Calculated properties

Within PBEsol on HSE06 geometries, N on O's site next to Y on Zr's site in monoclinic ZrO2 [P21/c] (charge +1, spin 1/2, on the O site with 3 Zr at a mean 2.09 Å, about C1 symmetry, nucleus: Zr with 6 O at 2.07 to 2.28 Å and 1 N at 2.28 Å, 2.28 Å from the atom with the most spin) is found to have a quadrupole interaction constant eQV_zz/h for zirconium-91 of 27.6 MHz and an atomic spin population (Voronoi partitioning) of -0.004 electrons.

The Cr_{Hf} defect in ordered Hf0.5Zr0.5O2 [Pc, No. 7] (polar orthorhombic phase, Hf and Zr in alternate (001) planes, charge 0, spin 1, about C1 symmetry, nucleus: Zr with 7 O at 2.04 to 2.33 Å, 3.34 Å from the atom with the most spin) was studied in HSE (remark: not checked against measurements), where its quadrupole interaction constant eQV_zz/h for zirconium-91 equals 22.0 MHz and its η_EFG equals 0.82.